Simulation summary

[HSE06] Rh2NiGe (space group Fm-3m), (110) surface, 4.2 Å film: work function = 4.64 eV
[r²SCAN] MgY4Te5 (space group I4/m), (100) surface, 9.6 Å film: work function = 3.06 eV
[GGA-PBEsol] tetragonal NbSe4(100) (space group No. 124), 17.6 Å film: work function = 5.31 eV
[HSE06] orthorhombic Ag3In(100) (space group No. 59), 9.4 Å film: work function = 4.39 eV
[PBEsol+SOC] orthorhombic NpPt(010) (space group No. 63), 5.1 Å film: work function = 3.20 eV
[HSE06] hexagonal IrRh3Cu3(0001) (space group No. 176), 6.5 Å film: work function = 4.95 eV
[r²SCAN+SOC] orthorhombic TiAu2Zn2(010) (space group No. 63), 8.6 Å film: work function = 4.37 eV
[r²SCAN+rVV10] tetragonal LiSr2RuO6(100) (space group No. 87), 10.9 Å film: work function = 5.93 eV
[r²SCAN+rVV10] hexagonal CrPt3(0001) (space group No. 194), 6.7 Å film: work function = 5.37 eV
[WC] trigonal SrAgCu2Sb2(10-10) (space group No. 164), 7.6 Å film: work function = 4.38 eV
[HSE06] rhombohedral Sc2SbS(11-20) (space group No. 160), 5.6 Å film: work function = 3.76 eV
[GGA-PBEsol] tetragonal AgCuTl2Cl6(100) (space group No. 139), 13.7 Å film: work function = 6.30 eV
[AM05] YPdBC, (100) surface slab, about 9 Å thick (on the ordered crystal's own axes), with Rh for the outermost Pd: work function = 3.54 eV
[GGA-PBEsol] tetragonal WMo2Cr(110) (space group No. 99), 4.3 Å film: work function = 4.61 eV
[HISS] tetragonal W5As4(110) (space group No. 87), 20.3 Å film: work function = 4.22 eV
[optPBE-vdW] tetragonal Lu2Ni2In(100) (space group No. 127), 10.8 Å film: work function = 3.42 eV